C on Si's site near the interface of nitrided SiO2 on the polar faces of 4H-SiC, in amorphous SiO2, 1.9 Å from interface 2 (nitrided SiO2 on C-face 4H-SiC(000-1)), site bonded to 4 O | HISS (remark: one site in one model; includes a wider rearrangement of the stack; its rebonding leaves an atom further out short of a bond; involves a charge that breaks a bond of the interface's own; not converged with the cell's size; the same calculation in HSE06 missed its lab check) | effective correlation energy U (negative for negative-U behavior), charge state 0 1.23 eV | effective correlation energy U (negative for negative-U behavior), charge state -1 0.42 eV